Calculated properties

Crystal & Space group & System & Functional & Result \\
\hline
Co2HfSi2 & I4/mmm & neutral Si vacancy, under -1.5% of biaxial strain in the (001) plane (on the ordered crystal's own axes), 25-atom cell & PBE & mean outward NN displacement Δr around the defect -0.149 angstrom; maximum atomic displacement in the host lattice 0.197 angstrom \\
CuAgAl$_{2}$Se$_{4}$ & No. 82 & - & PET-MAD-S 1.6+D3(BJ) (machine-learned potential) & formation energy from the elements -0.7 eV atom⁻¹ \\